monoclinic Sc3AsTe2 (#15)
functional: PET-OMAD-S (machine-learned potential)
B_0: 74 GPa

tetragonal Y5CuGa4 (#123)
functional: PET-OMAD-S (machine-learned potential)
B_0: 68 GPa

delafossite copper scandium oxide (#166)
functional: optPBE-vdW
B_0: 135 GPa

tetragonal Ti3VRu8Ni4 (#139)
functional: PET-OMat-S (machine-learned potential)
B_0: 224 GPa

ZrTa2MoS8 (Pmm2)
functional: r²SCAN+D3(BJ)
B_0: 52 GPa

Ti2CoPd (P4/mmm)
functional: MACE-MPA-0 (machine-learned potential)
B_0: 133 GPa

Nb5V2CN6 (P3m1)
functional: MACE-MPA-0 (machine-learned potential)
B_0: 322 GPa

orthorhombic CaPtAl3 (#42)
functional: PBEsol
B_0: 84 GPa

In2Ga3As4Sb (Imm2)
functional: PET-OMat-S+D3(BJ) (machine-learned potential)
B_0: 58 GPa

tetragonal Ti8Ta (#139)
functional: MACE-MPA-0 (machine-learned potential)
remark: doubtful: it relaxed to a cell whose proportions differ from the given one's by over 8%
B_0: 113 GPa

Ba6Sr8Ca (R-3)
functional: PET-OMAD-S (machine-learned potential)
B_0: 10 GPa

CaMg3F8 (Immm)
functional: HSE06
B_0: 89 GPa

rhombohedral Rh3Ga2Al2 (#166)
functional: PET-OMat-S (machine-learned potential)
B_0: 147 GPa

tetragonal Ta5Mo2 (#139)
functional: MACE-MPA-0 (machine-learned potential)
B_0: 234 GPa

tetragonal CuAgB2S4 (#82)
functional: MACE-MPA-0 (machine-learned potential)
B_0: 99 GPa

rhombohedral V8Ga4B3C (#160)
functional: SevenNet-l3i5 (machine-learned potential)
B_0: 138 GPa